First-principles data

compound; symmetry; case; theory; result
D022 NbPd₃ (101); I4/mmm; terminated by half a layer of Pd over Pd and Nb; DFT (r2SCAN); outer atoms move out from slab middle (Pd) -0.11 Å
monoclinic Sb₃O₄Cl (100); P2/c; terminated by half a layer of Cl over Sb; DFT (r2SCAN); outer atoms move out from slab middle (Cl) -0.06 Å
tetragonal LaOF (100); -; terminated by half a layer of LaOF over LaOF; DFT (r2SCAN); "outer atoms move out from slab middle (O) -0.11 Å; outer atoms move out from slab middle (La) -0.21 Å; outer atoms move out from slab middle (F) -0.10 Å"
NdRu2P2; I4/mmm; (101) surface, ending in P over Ru; DFT (r2SCAN); outer atoms move out from slab middle (P) 0.00 Å
Y2MgGe2; P4/mbm; (100) surface, ending in half a plane of Mg over Ge; DFT (r2SCAN); outer atoms move out from slab middle (Mg) -0.09 Å
monoclinic KC₆HO₄Cl₂·2H₂O (10-1); P2₁/c; terminated by H over O (out of CO), H (out of CHO₂), KHO (out of KHOCl), Cl (out of KHOCl), H, CO, CHO₂, CH₂OCl, C, C₂O, C₂O, C, CH₂OCl, CO₂ (out of CHO₂), C (out of CO) and KHOCl; r2SCAN+rVV10; outer atoms move out from slab middle (H) -0.55 Å
Cu2MgSnTe4; I-42m; (101) surface, ending in half a plane of Mg over Te; r2SCAN+rVV10; outer atoms move out from slab middle (Mg) -2.41 Å
millerite (NiS); R3m; (11-20) surface plane, terminated by S over Ni; DFT (r2SCAN); outer atoms move out from slab middle (S) 0.13 Å